Simulation summary

| compound | space group | case | functional | remark | effective mass of electrons [m_e] |
|---|---|---|---|---|---|
| CsScS2 | R-3m | - | r²SCAN | - | 0.54 |
| AsFCl2 | Cm, #8 | under 4 GPa pressure | rev-vdW-DF2 | - | 0.65 |
| ZrPtS4 | P2/m, #10 | - | rev-vdW-DF2 | - | 0.42 |
| BaAgAlF6 | P312, #149 | under 6 GPa pressure | mTASK | - | 0.77 |
| w-aluminum nitride | - | - | WC | - | 0.30 |
| Ga7AlS8 | P3m1, #156 | - | vdW-DF2 | - | 0.19 |
| xenon (Xe) | Im-3m, #229 | - | r2SCAN+D3(BJ) | - | 0.41 |
| Mg2Cu4SiGeS6Se2 | Cm, #8 | under 15 GPa pressure | GGA-PBEsol | - | 0.40 |
| Pb5SSe2Te2 | R-3m, #166 | ordered, space group R-3m, 43% unlike pairs | GGA-PBEsol | doubtful | 0.12 |
| C6H14P4O4Te2 | P-1, #2 | biaxially strained by +2.4% in the (001) plane, cell otherwise fixed | HSE06+D3(BJ) | - | 0.89 |
| Lu2SSe2 | C2/m, #12 | ordered, space group C2/m | r²SCAN | - | 0.38 |
| digallium pentatelluride (Ga2Te5) | I4/m, #87 | sheared by +3.38% between the [001] and [100] axes | optB88-vdW | doubtful | 0.19 |